We ran PBE on Cu4AlVO8 (P2/m) and found that its density of states N(E) averaged over approximately E_F ± 0.4 eV is 0.593 states/eV per atom and its largest local magnetic moment (spin contribution) is 0.191 μ_B.
When ordered Hf0.25Ti0.75Si2 (C222) is calculated with TPSS, the density of states N(E) averaged over approximately E_F ± 0.4 eV is 0.350 states/eV per atom.
When LiZnC12 (P6/mmm) is calculated with PBE, the density of states N(E) averaged over approximately E_F ± 0.4 eV is 0.133 states/eV per atom.
When CoAg3Cu2Sn6 (P-3m1) is calculated with PBE, the density of states N(E) averaged over approximately E_F ± 0.4 eV is 0.513 states/eV per atom.
We ran LDA on MnFePtNi (Pmm2) and found that its density of states N(E) averaged over approximately E_F ± 0.4 eV is 1.073 states/eV per atom and its largest local magnetic moment (spin contribution) is 3.322 μ_B.
When Co6HfZr2Si6 (C2/m) (+1.5% uniaxial strain along [100], other dimensions held) is calculated with LDA, the density of states N(E) averaged over approximately E_F ± 0.4 eV is 0.564 states/eV per atom, the ΔE vs. the undeformed cell is 3.307 meV/atom and the σ (uniaxial, tension positive) is 5.386 GPa.
When ZnFeGa4O8 (F-43m) (under 9 GPa) is calculated with PBEsol (remark: doubtful), the density of states N(E) averaged over approximately E_F ± 0.4 eV is 0.205 states/eV per atom and the spin polarization P close to the Fermi level is -95.26 %.
We ran rSCAN on BiRuO3 (P4mm) and found that its density of states N(E) averaged over approximately E_F ± 0.4 eV is 0.477 states/eV per atom.
We ran r2SCAN on TiHf2NbO8 (P2) (-0.75% uniaxial strain along [010]) (remark: doubtful: the average over energy may be far from the value at the Fermi level itself, and can even change the other way) and found that its density of states N(E) averaged over approximately E_F ± 0.4 eV is 0.235 states/eV per atom and its spin polarization P close to the Fermi level is 81.06 %.
When Li13Ge5 (P-3m1) is calculated with LDA, the density of states N(E) averaged over approximately E_F ± 0.4 eV is 0.164 states/eV per atom.
When Ge3Si5C5Sn3 (P3m1) (+1% uniaxial strain along [1-100]) is calculated with revTPSS, the density of states N(E) averaged over approximately E_F ± 0.4 eV is 0.161 states/eV per atom.
When La3Ga2Al2Cl (Cm) (+1.6% axial strain along [010] at fixed cross-section) is calculated with RPBE, the density of states N(E) averaged over approximately E_F ± 0.4 eV is 0.421 states/eV per atom.
We ran optB88-vdW on Al4Zr2C5 (R-3m) and found that its density of states N(E) averaged over approximately E_F ± 0.4 eV is 0.167 states/eV per atom.
We ran PBE+D3(BJ) on mercuric peroxide (Pa-3) and found that its density of states N(E) averaged over approximately E_F ± 0.4 eV is 0.260 states/eV per atom.
We ran PBEsol on ordered NbW0.5Mo0.5S4 (Pmm2) (same cell size and shape as Nb2WMoSe8) (remark: doubtful: the average over energy may be far from the value at the Fermi level itself, and can even change the other way) and found that its density of states N(E) averaged over approximately E_F ± 0.4 eV is 0.415 states/eV per atom.
We ran PBE on ordered Sn0.25Si1.25Ge0.5C (P3m1) ((10-10) biaxial strain, ε = +1%) and found that its density of states N(E) averaged over approximately E_F ± 0.4 eV is 0.170 states/eV per atom, its ΔE vs. the undeformed cell is 2.551 meV/atom and its avg. in-plane stress (+ = tension) is 2.752 GPa.
We ran PBEsol on Ta3Nb4C7 (C2/m) (on the lattice of Ta3Nb4N7) and found that its density of states N(E) averaged over approximately E_F ± 0.4 eV is 0.317 states/eV per atom.
We ran PBE on VW4Si10 (I4/mmm) and found that its density of states N(E) averaged over approximately E_F ± 0.4 eV is 0.214 states/eV per atom.
When VTaO4 (I-4m2) (ferromagnetically ordered) is calculated with LDA, the density of states N(E) averaged over approximately E_F ± 0.4 eV is 0.487 states/eV per atom, the spin polarization P close to the Fermi level is 89.54 % and the largest local magnetic moment (spin contribution) is 1.601 μ_B.
We ran r2SCAN on Ti3WSi8 (Amm2) and found that its density of states N(E) averaged over approximately E_F ± 0.4 eV is 0.376 states/eV per atom.
We ran LDA on IrAgRuAl9 (P4mm) and found that its density of states N(E) averaged over approximately E_F ± 0.4 eV is 0.396 states/eV per atom.
We ran LDA on Nb2TiWO8 (Cm) and found that its density of states N(E) averaged over approximately E_F ± 0.4 eV is 0.327 states/eV per atom.
When TaNbN2 (Cm) (-1.2% uniaxial strain along [001]) is calculated with PBEsol, the density of states N(E) averaged over approximately E_F ± 0.4 eV is 0.133 states/eV per atom, the ΔE vs. the undeformed cell is 2.243 meV/atom and the σ (uniaxial, tension positive) is -5.237 GPa.
When ZrNb5N6 (R32) ((10-10) biaxial strain, ε = +1.5%) is calculated with optB88-vdW (remark: doubtful: the average over energy may be far from the value at the Fermi level itself, and can even change the other way), the density of states N(E) averaged over approximately E_F ± 0.4 eV is 0.292 states/eV per atom.
When ordered Ta0.5Nb1.5VN3 (P3m1) is calculated with PBE, the density of states N(E) averaged over approximately E_F ± 0.4 eV is 0.179 states/eV per atom.
We ran PBE on hafnium monosilicide (Cmcm) and found that its density of states N(E) averaged over approximately E_F ± 0.4 eV is 0.497 states/eV per atom and its total energy with respect to the Cmmm structure is 2.26 meV/atom.
We ran PW91 on VNbO4 (P21/c) (no spin) and found that its density of states N(E) averaged over approximately E_F ± 0.4 eV is 0.751 states/eV per atom.
When TaNb6N7 (R-3) is calculated with vdW-DF-cx, the density of states N(E) averaged over approximately E_F ± 0.4 eV is 0.427 states/eV per atom.
We ran PBEsol on ZrCo6Ge3Si3 (P-6m2) ((0001) biaxial strain, ε = +1%) (remark: doubtful: the average over energy may be far from the value at the Fermi level itself, and can even change the other way) and found that its density of states N(E) averaged over approximately E_F ± 0.4 eV is 0.685 states/eV per atom.
We ran optB88-vdW on TiPtS2Se2 (P3m1) and found that its density of states N(E) averaged over approximately E_F ± 0.4 eV is 0.231 states/eV per atom.
We ran PBEsol on MoGa2 (P63/mmc) and found that its density of states N(E) averaged over approximately E_F ± 0.4 eV is 0.639 states/eV per atom.
We ran LDA on WSnSi (Cm) and found that its density of states N(E) averaged over approximately E_F ± 0.4 eV is 0.248 states/eV per atom.